First-principles data

r2SCAN + transition-state theory with a kT/h prefactor run on oxygen atom at a regular site near the amorphous HfO2/amorphous InGa3Zn2O8 interface, 3.0 Å into the amorphous HfO2 from interface 2, total charge +1, reaction: O-H → H on another O, sought towards the channel's middle (remark: one path at one site in one model; not checked against measurements) finished: log10 of the zero-point-corrected forward rate per second (at 125 °C) = -2.0, log10 of the zero-point-corrected forward rate per second (at 400 °C) = 4.3, log10 of the zero-point-corrected reverse rate per second (at 125 °C) = -0.5, log10 of the zero-point-corrected reverse rate per second (at 400 °C) = 5.2
DFT-PBEsol run on (2×1)-reconstructed Ge(100) surface with each dimer atom capped by a single H, band of the Hf-N stretch of N bonded to two C and Hf (mixed with the rock of CH3 bonded to N; the lower in wavenumber of 2 such; one mode per cell) at the reacting site after the step Ge-H* + Hf(NEtMe)4 → Ge-Hf(NEtMe)3* + HNEtMe, 1.3 nm² cell (remark: not checked against measurements; the product may have lower forms) finished: infrared intensity (per cell, field normal to the surface) = 0.0 km/mol
PBEsol on r2SCAN geometries run on TiSi2 (space group Fddd), Zn migration by the interstitial mechanism, axes a < b < c (remark: not checked against measurements) finished: migration barrier (along [110]) = 0.52 eV, migration barrier (in all three dimensions) = 0.91 eV, solution energy at the highest saddle (against bulk Zn) = 3.38 eV
hybrid DFT (HSE06) run on hafnia (HfO2) (space group Pca21), native O interstitial, charge +1, spin 1/2, about C1 symmetry, nucleus: Hf with 8 O at 2.04 to 2.30 Å, 2.19 Å from the atom with the most spin (remark: this charge is never the stable one; the electron may be partly the host's own; the isotropic part lacks core polarization) finished: isotropic ¹⁷⁷Hf hyperfine coupling a = -8.83 MHz, axial ¹⁷⁷Hf hyperfine coupling b (A∥ = a + 2b) = -0.31 MHz
rev-vdW-DF2//r2SCAN+rVV10 run on amorphous SiO2 with 4.1 OH/nm², reaction O-[C5H13O2Si]* + MoCl5 → O-MoCl4* + [C5H13O2Si]Cl at a full inhibitor layer of trimethoxy(propyl)silane (bound by Si(nPr)(OMe)3 + H* → SiC5H13O2* + CH4O; 2.8 per nm²), 1.45 nm² cell (remark: not checked against measurements; an unconfirmed saddle; one patch of a glass that a learned potential made; the slab has a lower form) finished: transition-state energy (relative to the separated reactants) = 1.90 eV, activation barrier (from the adsorbed state) = 2.38 eV
PBEsol ΔSCF on r2SCAN+rVV10 geometries run on clean β-Ga2O3(010) slab, Hf atom (in Cl3Hf; bonded to 3 Cl, and to 2 O of the surface) of the adsorbed product of the step HfCl4 → HfCl3* + Cl*, coverage 0.73 per nm² (remark: not checked against measurements; the surface is metastable, as it has a lower form; the product may have lower forms; less sure for a transition metal in a compound) finished: core-level Hf 4f7/2 binding-energy shift (relative to Hf bonded to 4 Cl in gaseous HfCl4) = -1.31 eV
RPBE//r2SCAN+rVV10 run on (110) surface of molybdenum carrying 5.4 Cl per nm² on the terrace, etch step *MoOCl2 + *Cl → MoOCl3(g) (the Mo is an adatom, and takes Cl from the terrace), 1.12 nm² cell (remark: not checked against measurements) finished: reaction energy (to the adsorbed product in its lowest form found) = -0.02 eV
r2SCAN+rVV10 run on (2×1)-reconstructed Si(100) surface with each dimer atom capped by a single Cl, etch step (*Si)2(*SiCl)SiCl + HCl(g) → (*Si)(*SiCl)SiCl2 + *SiH (HCl breaking the Si-Si back bond; biaxially strained by +2%), 1.23 nm² cell (remark: its k-points omit Γ, so the gap may be too wide) finished: computed gap of the thin slab with its surface states (before the step) = 1.46 eV, computed gap of the thin slab with its surface states (at the transition state) = 1.46 eV, computed gap of the thin slab with its surface states (with the products adsorbed) = 1.56 eV